Calculated properties

Formula; Space group; System; Functional; Result
Zr2HfN3; I4/mmm, No. 139; -; PW91; density of states N(E) averaged over approximately EF ± 0.2 eV 0.312 states/eV per atom
MoWC; R3m, No. 160; -; PBEsol; "density of states N(E) averaged over approximately EF ± 0.2 eV 0.491 states/eV per atom; mean carrier speed at the Fermi energy 5.804 10⁵ m/s"
LaSe; Fm-3m; on the lattice of LaTe; r2SCAN; "density of states N(E) averaged over approximately EF ± 0.2 eV 0.801 states/eV per atom; mean carrier speed at the Fermi energy 5.397 10⁵ m/s; direction-averaged Drude plasma frequency 4.579 eV; orientation-averaged ρλ product 13.74 10⁻¹⁶ Ω m²"
MoP; P-6m2; +3% biaxial strain in the (10-10) plane; r2SCAN; "density of states N(E) averaged over approximately EF ± 0.2 eV 0.383 states/eV per atom; mean carrier speed at the Fermi energy 6.223 10⁵ m/s; direction-averaged Drude plasma frequency 5.340 eV; orientation-averaged ρλ product 11.76 10⁻¹⁶ Ω m²; energy relative to the unstrained structure 36.87 meV atom⁻¹; direction-averaged in-plane stress σip (positive for tension) 13.15 GPa"
gamma-ZrH; P42/mmc; +1.5% shear strain between [001] and [100]; PBEsol; "density of states N(E) averaged over approximately EF ± 0.2 eV 0.549 states/eV per atom; mean carrier speed at the Fermi energy 3.157 10⁵ m/s; direction-averaged Drude plasma frequency 4.086 eV; orientation-averaged ρλ product 12.51 10⁻¹⁶ Ω m²; energy relative to the unstrained structure 0.357 meV atom⁻¹; tangential stress 0.641 GPa"
NbTaC; P3m1, No. 156; -; PBE; "density of states N(E) averaged over approximately EF ± 0.2 eV 0.295 states/eV per atom; mean carrier speed at the Fermi energy 3.502 10⁵ m/s"
osmium; P63/mmc, No. 194; at a pressure of 3 GPa; PBEsol; "density of states N(E) averaged over approximately EF ± 0.2 eV 0.567 states/eV per atom; mean carrier speed at the Fermi energy 8.054 10⁵ m/s; direction-averaged Drude plasma frequency 8.637 eV; Drude plasma frequency for light polarized in the basal plane 8.138 eV; intraband plasma frequency ωp (E ∥ c) 9.556 eV; orientation-averaged ρλ product 5.476 10⁻¹⁶ Ω m²"
HfZr2CN2; I4mm; -; r2SCAN; density of states N(E) averaged over approximately EF ± 0.2 eV 0.235 states/eV per atom